{"formula": "SnGe5N8", "sg": "Pm, monoclinic", "case": "neutral native Sn interstitial (Sn_i), 28 atoms/cell", "xc": "HSE06@PBE", "calculated widest gap near the Fermi level [eV]": 1.803, "calculated gap between filled and empty levels [eV]": 1.803}
{"formula": "rocksalt NaH", "case": "(110) facet, thickness t = 5.1 Å", "xc": "revPBE", "calculated smallest direct gap [eV]": 3.234}